Compound  Symmetry  System  Theory  Result  measured
Pt₃V₂  I4/mmm, no. 139  -  PBEsol  net magnetic moment μ 0.00 Bohr magnetons per atom  -
diamond-cubic Ge  Fd-3m  Pd on Ge's site  r2SCAN, against HSE06's band edges  energy of the defect's acceptor level (E_VBM = 0) 0.50 eV; depth of the defect's deepest level from the nearer band edge 0.27 eV  -
TaZrN₃  Pnma, no. 62  carriers: electrons  HSE06 with spin-orbit coupling where it matters, over all directions  electron band mass 0.77 m₀  -
(10-11)-oriented 4H-Ag surface  P6₃/mmc, no. 194  -  r²SCAN  surface energy per unit area 0.98 J/m²  Ag (Fm-3m): mean surface energy = 1.14 J/m²
GaCdAgTe₃  I-42d, no. 122  -  HSE06+D3  cell volume per atom 30.6 Å³/atom  -
Hf₃CeO₈  P1, no. 1  substitutional scandium on the hafnium site (ScHf)  r2SCAN, against HSE06's band edges  donor ionization energy 2.52 eV; depth of the defect's deepest level from the nearer band edge 1.13 eV; dopant acceptor level above the VBM 1.13 eV  -
AlNbSc₂B₈  P6/mmm, no. 191  -  r²SCAN  cell volume per atom 9.3 Å³/atom  -
TaLaN₃  P2₁/c, no. 14  -  r²SCAN  E_form -1.37 eV/atom  -
InGaO2  R-3m  interstitial Be  r²SCAN  change in cell volume induced by one extra beryllium atom 21.1 Å3; change in total magnetization of the cell upon insertion of one Be atom 0.00 μ_B  -
AlCo₆Tc₅  Cmmm, no. 65  -  r²SCAN  calculated density 9.46 g/cm3; energy above the convex hull of competing phases 168 meV/atom; cohesive energy per atom 5.22 eV/atom; DOS at EF 0.78 per eV per atom  -
PdRb₂F₅  P4/mmm, no. 123  -  r2SCAN+rVV10  calculated density 4.15 g/cm3; energy above the convex hull of competing phases 9 meV/atom; cohesive energy per atom 3.70 eV/atom  -
ZnCd₂Te₃  Cc, no. 9  -  an optimally tuned hybrid (PBE-based, with a spin-orbit correction)  theoretical smallest vertical gap minus fundamental gap at the optimally tuned hybrid level 0.00 eV  -